DFT results

With a dielectric-dependent hybrid + spin-orbit coupling, we obtain for the KNb0.5Sb0.5O3/Ba0.5Sr0.5Zr0.25Sn0.75O3 interface, coherently strained to (001)-oriented KNbO3 an Ev(KNb0.5Sb0.5O3) - Ev(Ba0.5Sr0.5Zr0.25Sn0.75O3) of 0.0811 eV, a computed Eg(KNb0.5Sb0.5O3) of 4.42 eV and a computed Eg(Ba0.5Sr0.5Zr0.25Sn0.75O3) of 5.29 eV.
With a dielectric-dependent hybrid + spin-orbit coupling, we obtain for KNbO3/BaTiO3 on BaHf0.5Ti0.5O3(001) an Ev(KNbO3) - Ev(BaTiO3) of 0.00131 eV, a computed Eg(KNbO3) of 2.73 eV and a computed Eg(BaTiO3) of 3.04 eV.
Calculations on the Ge/GaAsP (P fraction 0.375) interface, coherently strained to (110)-oriented Ge with HSE06 + spin-orbit coupling yield an Ev(Ge) - Ev(GaAs0.625P0.375) of 0.702 eV, a computed Eg(Ge) of 0.716 eV and a computed Eg(GaAs0.625P0.375) of 1.55 eV.
Calculations on the KTaO3/Ba0.5Pb0.5Sn0.25Ti0.75O3 interface, coherently strained to (001)-oriented Ba0.5Pb0.5Sn0.25Ti0.75O3 with a dielectric-dependent hybrid + spin-orbit coupling yield an Ev(KTaO3) - Ev(Ba0.5Pb0.5Sn0.25Ti0.75O3) of -0.568 eV, a computed Eg(KTaO3) of 3.75 eV and a computed Eg(Ba0.5Pb0.5Sn0.25Ti0.75O3) of 2.89 eV.
Calculations on the K0.5Na0.5TaO3/SrTiO3 interface, coherently strained to (001)-oriented SrTiO3 with a dielectric-dependent hybrid + spin-orbit coupling yield an Ev(K0.5Na0.5TaO3) - Ev(SrTiO3) of -0.457 eV, a computed Eg(K0.5Na0.5TaO3) of 4.01 eV and a computed Eg(SrTiO3) of 3.45 eV.
Calculations on the InP/Hg0.25Cd0.1875Mg0.5625S0.75Te0.25 interface, coherently strained to (110)-oriented InP with HSE06 + spin-orbit coupling yield an Ev(InP) - Ev(Hg0.25Cd0.1875Mg0.5625S0.75Te0.25) of 0.352 eV, a computed Eg(InP) of 1.38 eV and a computed Eg(Hg0.25Cd0.1875Mg0.5625S0.75Te0.25) of 1.72 eV.
Calculations on β-Al1.5In0.25Ga0.25O3/β-Al1.5Ga0.5O3 on β-Al0.75Ga1.25O3(−201) with a dielectric-dependent hybrid + spin-orbit coupling (remark: this method failed a lab check: barrier for holes) yield an Ev(β-Al1.5In0.25Ga0.25O3) - Ev(β-Al1.5Ga0.5O3) of 0.267 eV.
With a dielectric-dependent hybrid + spin-orbit coupling, we obtain for the SrZrO3/SrHf0.25Ti0.75O3 interface, coherently strained to (001)-oriented NdScO3 an Ev(SrZrO3) - Ev(SrHf0.25Ti0.75O3) of -0.652 eV, a computed Eg(SrZrO3) of 5.88 eV and a computed Eg(SrHf0.25Ti0.75O3) of 3.69 eV.
With HSE06 + spin-orbit coupling, we obtain for the GaAs/MgS interface, coherently strained to (110)-oriented In0.3125Ga0.6875As an Ev(GaAs) - Ev(MgS) of 2.57 eV, a computed Eg(GaAs) of 0.852 eV and a computed Eg(MgS) of 4.22 eV.
Calculations on the PbSnO3/YGa0.25In0.75O3 interface, coherently strained to (001)-oriented PbSnO3 with a dielectric-dependent hybrid + spin-orbit coupling yield an Ev(PbSnO3) - Ev(YGa0.25In0.75O3) of 0.603 eV, a computed Eg(PbSnO3) of 3.00 eV and a computed Eg(YGa0.25In0.75O3) of 4.80 eV.
Calculations on the In0.75Al0.25P0.9375Sb0.0625/CdMgS (Cd fraction 0.375) interface, coherently strained to (110)-oriented In0.75Al0.25P0.9375Sb0.0625 with HSE06 + spin-orbit coupling yield an Ev(In0.75Al0.25P0.9375Sb0.0625) - Ev(Cd0.375Mg0.625S) of 1.58 eV, a computed Eg(In0.75Al0.25P0.9375Sb0.0625) of 1.64 eV and a computed Eg(Cd0.375Mg0.625S) of 3.23 eV.
With a dielectric-dependent hybrid + spin-orbit coupling, we obtain for β-Ga2O3/β-AlIn0.5Ga0.5O3 on β-AlIn0.5Ga0.5O3(010) (remark: this method failed a lab check: barrier for holes) an Ev(β-Ga2O3) - Ev(β-AlIn0.5Ga0.5O3) of 0.0796 eV.
With HSE06 + spin-orbit coupling, we obtain for the SiGe (Ge fraction 0.25)/SiSn (Sn fraction 0.125) interface, coherently strained to (001)-oriented Ge an Ev(Si0.75Ge0.25) - Ev(Si0.875Sn0.125) of 0.0340 eV, a computed Eg(Si0.75Ge0.25) of 0.539 eV and a computed Eg(Si0.875Sn0.125) of 0.663 eV.
Calculations on β-Ga2O3/β-Al0.75Ga1.25O3 on β-Al0.75Ga1.25O3(010) with a dielectric-dependent hybrid + spin-orbit coupling (remark: this method failed a lab check: barrier for holes) yield an Ev(β-Ga2O3) - Ev(β-Al0.75Ga1.25O3) of -0.0316 eV.
Calculations on the ZnO/MgZnO (Mg fraction 0.25) interface, coherently strained to (10−10)-oriented Al0.375Ga0.625N with HSE06 + spin-orbit coupling (remark: this method failed a lab check: barrier for holes) yield an Ev(ZnO) - Ev(Mg0.25Zn0.75O) of 0.251 eV.
With HSE06 + spin-orbit coupling, we obtain for the ZnO/MgZnO (Mg fraction 0.375) interface, coherently strained to (10−10)-oriented ZnO (remark: this method failed a lab check: barrier for holes) an Ev(ZnO) - Ev(Mg0.375Zn0.625O) of 0.351 eV.